Calculated properties

Within HSE06 on r2SCAN geometries, an In atom (neighbours O at 2.06, 2.10, 2.11, 2.17 and 2.30 Å; nearest metal Ga at 2.92 Å; 4.73 Å from the defect) at an O vacancy (charge +1; the missing O was bonded to 2 In and 1 Ga; nearest metals Ga at 1.9 Å, In at 2.1 Å, In at 2.4 Å, Ga at 3.0 Å and Ga at 3.4 Å) in amorphous indium gallium oxide with an atomic In:Ga ratio of 1:2 (remark: a learned potential made the glass; this form is never the stable one in HSE06) is found to have a net s spin on the atom (in its PAW sphere) of 0.004 electrons, a net p spin on the atom (in its PAW sphere) of 0.003 electrons and a net d spin on the atom (in its PAW sphere) of 0.001 electrons.
the gas-phase reaction Ir(acac)(cod) → Ir(acac) + cod (acac: acetylacetonato, cod: 1,5-cyclooctadiene) was studied in ωB97M(2)//PBE0-D3(BJ) (remark: not checked against measurements), where its bond dissociation enthalpy at 298 K equals 515.3 kJ/mol.
the reaction cyclo[CH2CHCHCHCHCH]* → C6H6* + H* on Al-terminated RuAl(100) was studied in RPBE//rev-vdW-DF2, where its activation barrier from the adsorbed reactant equals 0.84 eV.
Within ωB97M-V/SMD//B3LYP-D4, TS1 (SiF3-OSi(OH)2F + H3PO4, Si–O cleavage, SiO2 cluster model, aq.) (3 further explicit waters, etchant at 1 mol/L, associative path; at this point: Si-O forms) is found to have a Si-O Wiberg bond order (bond to the leaving group) of 0.74, an intrinsic atomic orbital charge on the central Si of 2.08 e, an intrinsic atomic orbital charge on the leaving O of -1.02 e and a Si-O Wiberg bond order (forming bond) of 0.23.
a single Cu adatom on two layers of pseudomorphic Ru on Rh(111) was studied in r2SCAN+rVV10 (remark: not checked against measurements; the slab's magnetism may be an artefact; the added element's arrangement is assumed), where its hopping diffusion barrier in the easiest direction equals 0.114 eV.
the Σ53 (950)[001] symmetric tilt grain boundary in fcc Cu was studied in DFT (r2SCAN), where its shortest Cu-Cu distance equals 2.27 Å.
Within hybrid DFT (HSE06), interstitial H (H_i) in diamond cubic Si (ground-state structure at each charge state q) is found to have a lowest principal value of the elastic dipole (positive if it expands the crystal) (charge -1, Fermi level at the valence band top) of -1.3 eV, a middle principal value of the elastic dipole (positive if it expands the crystal) (charge -1, Fermi level at the valence band top) of 0.8 eV and a highest principal value of the elastic dipole (positive if it expands the crystal) (charge -1, Fermi level at the valence band top) of 0.8 eV.
Within a collision-limit estimate on ωB97M-V//PBE0-D3(BJ), the gas-phase reaction IrCp(CO)(OH2) → IrCp(OH2) + CO (remark: not checked against measurements) is found to have a log10 of an upper bound on the high-pressure rate constant in s⁻¹ (200 °C) of -9.5, a log10 of an upper bound on the high-pressure rate constant in s⁻¹ (300 °C) of -4.5 and a log10 of an upper bound on the high-pressure rate constant in s⁻¹ (400 °C) of -1.1.
The reaction N-H* + RuCp2 → N-Ru(C5H5)* + CpH (RuCp2 = bis(cyclopentadienyl)ruthenium) at a full inhibitor layer of butanal (bound by butanal → C4H8O*; 0.9 per nm²) on amorphous Si3N4 surface with 4.3 NH2 nm⁻² and 4.3 NH nm⁻² (slab cell with a surface area of 1.16 nm²) was studied in r2SCAN+rVV10 (remark: not checked against measurements; its edge-sharing tetrahedra may be unusually reactive; one patch of a glass that a learned potential made; the slab has a lower form), where its transition-state energy (relative to the separated reactants) equals 1.65 eV, its activation barrier (from the adsorbed state) equals 2.57 eV, its shift of the transition-state energy by the inhibitor (inhibited less uninhibited surface, each at its best site) equals -0.11 eV, its reaction energy (from the separated reactants to the adsorbed products) equals 0.91 eV and its reaction energy (from the separated reactants to the separated products) equals 2.16 eV.
Within PBE0-D3(BJ)//ωB97X-D3(BJ), the gas-phase ion-pair formation e⁻ + Nb(vinyl)F4 → Nb(vinyl)F3⁺ (rearranged) + F⁻ + e⁻ (remark: not checked against measurements) is found to have a thermochemical threshold energy at 0 K of 9.37 eV.
Within PW6B95-D3(BJ)//ωB97X-D3(BJ), the gas-phase addition WO2Cl2 + BH3 → WH(O)(BH2O)Cl2 (remark: not checked against measurements) is found to have a reaction enthalpy at 298 K of -100.4 kJ/mol.
orthorhombic TiSi2 in Cmcm (0.2 at.% Si-rich) was studied in PBEsol + transition-state theory with r2SCAN vibrations (remark: the same calculation in r2SCAN missed its lab check on diffusion in compounds; leaves out a mechanism that could be faster; a lower path may exist), where its Arrhenius activation energy at 300 °C of the net-transport (not tracer) diffusivity of Si (along c) equals 1.85 eV, its log10 of the net-transport (not tracer) diffusivity of Si in cm²/s at 100 °C (along c) equals -26.3, its log10 of the net-transport (not tracer) diffusivity of Si in cm²/s at 300 °C (along c) equals -17.5 and its log10 of the net-transport (not tracer) diffusivity of Si in cm²/s at 400 °C (along c) equals -15.1.
Within transition-state theory on rev-vdW-DF2//r2SCAN+rVV10, isopropoxodimethylaluminium adsorbed on a full inhibitor layer of bis(dimethylamino)dimethylsilane (bound by SiMe2(NMe2)2 + H* → SiC4H12N* + C2H7N; 1.8 per nm²), less one molecule per cell, on amorphous Al2O3 surface bearing 7.2 OH groups per nm² (surface cell area 1.11 nm², p = 10 Pa) (remark: not checked against measurements; one patch of a glass that a learned potential made; the slab has a lower form; with estimated vibrations) is found to have a log10 of the equilibrium fractional coverage by the intact molecule, ignoring reactions (250 °C) of 0.0.
Within PBE0-D3(BJ)//ωB97X-D3(BJ), the gas-phase dissociative ionization e⁻ + SiH3(NMe2) → SiH3⁺ + NMe2 + 2 e⁻ (remark: not checked against measurements) is found to have a thermochemical threshold energy at 0 K of 11.82 eV.
Within DD-RSH-CAM, K incorporated on the Mg sublattice (KMg) in periclase (MgO) (remark: the host's gap may be too wide; this method missed its lab check) is found to have a transition level above valence band (0/-1) of 2.03 eV and a transition level below conduction band (0/-1) of 6.50 eV.
Within HSE06 on r2SCAN geometries, an In atom (neighbours O at 2.08, 2.20, 2.22, 2.25 and 2.46 Å; H at 1.79 Å; nearest metal Zn at 2.87 Å; 1.79 Å from the defect) at interstitial H (charge -1; as H on metal; nearest metals In at 1.8 Å, Zn at 1.9 Å, Ga at 2.7 Å, In at 2.9 Å and In at 3.3 Å) in amorphous In-Ga-Zn-O (In:Ga:Zn = 3:1:1) (remark: such values missed their lab check, which had only other elements; a learned potential made the glass; usually not the lowest form at this charge) is found to have a quadrupole coupling C_Q of ¹¹⁵In of -355 MHz and a field-gradient asymmetry η of 0.64.